Calculated properties

gaseous tert-butylhydrazine (tBuNHNH2), N atom (bonded to H, N and C), isolated molecule by RPBE ΔSCF on r2SCAN+rVV10 geometries -> nitrogen 1s ionisation energy referred to the vacuum level and calibrated against one measured line 405.07 eV, nitrogen 1s core-electron binding energy shift (ΔCEBE) from N bonded to 3 H in gaseous NH3 -0.45 eV
InGaZnO4 [P2/m], vacancy of Ga, Ga and Zn ordered in rows, charge -2, spin 1/2, about Cs symmetry, nucleus: O with 3 In at 2.09 to 2.10 Å, 3.22 Å from the atom with the most spin by DFT-HSE06 (remark: this charge is never the stable one; a lower, rearranged state exists; the state is in doubt) -> p contribution to the site's PAW-sphere spin magnetisation 0.018 electrons
Ir_3/SiO2(101) (α-cristobalite, 2.4 OSiMe3 nm⁻², 2.4 OH nm⁻²), lowest form found, unreacted with the surface by r2SCAN+rVV10 (remark: this method missed its lab check; may include a change of the surface itself; an atom lies within the surface; rests on an intact structure that is metastable against reacting with the surface) -> −E_form per atom of the adsorbed cluster, relative to isolated adatoms (positive = stable) 1.80 eV, energy cost of splitting off one atom as an isolated adatom 3.41 eV, E_form per atom (vs. bulk metal) 3.93 eV, cluster binding energy per atom with respect to atoms in vacuum (> 0 if bound) 3.65 eV
β-Si3N4 [P63/m], N on Si's site, net spin 1 μB at charge -4 and 0 μB at charge -5 by HISS (remark: one charge is never the lowest (negative U); the same atoms are lower as another defect; an unsure charge correction; the carrier changes its orbital on the way; such barriers missed their lab check, and real ones can be far lower) -> classical thermal barrier for electron capture from the 1D configuration-coordinate model, starting charge state -4 0.00 eV, Marcus electron-capture barrier, q = -4 0.01 eV, non-radiative hole-capture barrier by Marcus theory, starting from charge state -5 2.26 eV
one Au adatom on free-standing monolayer 1H-MoS2 with a 21.8° pentagon-heptagon tilt boundary containing S-S bonds by rev-vdW-DF2 on r2SCAN+rVV10 geometries (remark: the same calculation in r2SCAN+rVV10 missed its lab check) -> adsorption energy at the most stable site, relative to the isolated atom (positive = bound) 1.60 eV, energy of the transition state for crossing the sheet, with the free atom as zero -0.40 eV, relative energy of the deepest site (zero: adatom on pristine sheet) -0.71 eV, ΔE_TS for passing through the sheet (ref. adatom on pristine sheet) 0.50 eV
non-crystalline SiCN hydrogenated to 39 at.% H (cell formula Si36N22C28H54), reaction Si-C + H2O → Si-OH + H-C of one molecule with one Si-C bond, at one 1.9 Å bond picked as typical, with the attacked Si bonded to 1 N and 3 C, and the leaving C to 1 H and 3 Si at angles of 104°, 110° and 121° to the bond by rev-vdW-DF2 on r2SCAN+rVV10 geometries (remark: the same calculation in r2SCAN+rVV10 missed its lab check on reaction energies; the glass is a bond-switching model) -> overall reaction energy from the free gas molecule and guest-free glass to the product (negative if downhill) 1.11 eV
Ca-substituted perovskite BaZrO3 (6 Ca on Ba sites per 8 formula units), one quasi-random cell, stress-free, space group P42mc by HSE06 on r2SCAN+rVV10 geometries (remark: not checked against measurements) -> calculated band gap 5.31 eV
loss of one H atom from adsorbed CH3CH2CH3 to the Ni(111) surface, leaving CH3CH2CH2* and H* by harmonic transition-state theory on r2SCAN+rVV10//rev-vdW-DF2 (remark: the same calculation in rev-vdW-DF2 missed its lab check on barriers) -> 200 °C forward rate constant, log10(k/s⁻¹) 4.5, 300 °C forward rate constant, log10(k/s⁻¹) 5.8, 400 °C forward rate constant, log10(k/s⁻¹) 6.7, 300 °C reverse rate constant per site at unit coverages, log10(k/s⁻¹) 6.1, log10 γ at 300 °C, γ = reaction probability per gas-surface collision -5.6
wurtzite ZnO [P6_3mc], complex formed by fluorine at the oxygen position and tin at the zinc position, charge +1, atom: F with 3 Zn at 2.06 Å and 2 O at 2.64 to 2.65 Å, part of the defect by HSE06 ΔSCF on r2SCAN geometries (remark: such values missed their lab check, which had only other elements) -> F 1s binding energy minus that of fluorine substituting for oxygen in charge state +1 -0.94 eV
single In atom on freestanding 1H-MoS2 monolayer with one S vacancy in the top S layer by RPBE on r2SCAN+rVV10 geometries (remark: not checked against measurements) -> through-sheet diffusion barrier from above, starting at the landing site 6.88 eV, through-sheet diffusion barrier from below, starting at the landing site 6.52 eV
fcc Ir Σ9[1-10](552)/(-1-12) ATGB by DFT-r2SCAN (remark: this method missed its lab check) -> grain boundary energy 1.434 J m⁻², V_exc per unit area 0.29 Å
cyclo[C(CC)CCH(O)CHCHCH]* on Mo(111) by r2SCAN+rVV10//rev-vdW-DF2 (remark: the same calculation in rev-vdW-DF2 missed its lab check) -> ΔE_f (vs. CH4(g), H2O(g), H2(g)) 7.76 eV